r2SCAN+rVV10 gives the palladium gold telluride PdAu2Te4 in No. 74 a plasma frequency of 2.43 eV, a Fermi-surface rms average of vF of 3.47 ×10⁵ m/s, a bulk resistivity × electron mean free path of 30.4 ×10⁻¹⁶ Ω m², a minimum unscreened plasma frequency of 2.17 eV, a highest plasma frequency ωp in any direction of 2.55 eV and a resistivity scaling figure of merit ρλ for the best axis of 27.1 ×10⁻¹⁶ Ω m².

r2SCAN shifted to the HSE06 gap gives NaLi2AsO4 in No. 31 a lowest photon energy with direct absorption coefficient α_dir ≥ 1 μm⁻¹ of 6.55 eV, a calculated absorption threshold measured from the band-gap energy of 0.39 eV, a lowest photon energy with direct absorption coefficient α_dir ≥ 10 μm⁻¹ of 6.93 eV, an optical absorption coefficient for vertical transitions at a wavelength of 589 nm of 0.00 per μm and a maximum theoretical PV efficiency for a 0.5-micrometer-thick absorber (direct absorption only) of 0.0 %.

r²SCAN gives Y2CSb in No. 194 an electric field gradient (EFG) Vzz at yttrium nuclei of 0.99 ×10²¹ V/m², an Y-site field-gradient asymmetry parameter of 0.00, an electric field gradient (EFG) Vzz at carbon nuclei of 0.31 ×10²¹ V/m², a C-site field-gradient asymmetry parameter of 0.00, an electric field gradient (EFG) Vzz at antimony nuclei of -32.5 ×10²¹ V/m² and a Sb-site field-gradient asymmetry parameter of 0.00.

r²SCAN gives Sc5Ru6Sn in Cmmm an electric field gradient (EFG) Vzz at tin nuclei of -0.62 ×10²¹ V/m² and a Sn-site field-gradient asymmetry parameter of 0.70.

r²SCAN predicts that CaLaPt4 in F-43m has a shear modulus G of 61.1 GPa, a tensile modulus of 162 GPa, a lateral contraction ratio ν of 0.32, a crystal density of 13.7 g/cm³, a bulk modulus B of 152 GPa and a universal elastic anisotropy index of 0.26.

r²SCAN predicts that AcFePH in P4/nmm has a ⟨V_Bader⟩(Ac) of 23.9 Å3, a ⟨V_Bader⟩(Fe) of 12.6 Å3, a ⟨V_Bader⟩(P) of 23.3 Å3 and a ⟨V_Bader⟩(H) of 10.0 Å3.

HSE gives the sodium uranium molybdenum oxide Na4UMo4O16 in No. 88 a maximum magnitude of the atomic-sphere moment μ(U) of 1.72 Bohr magnetons.

r²SCAN predicts that intermetallic Ag5Al3 in No. 2 has a ⟨V_Bader⟩(Ag) of 19.0 Å3 and a ⟨V_Bader⟩(Al) of 12.2 Å3.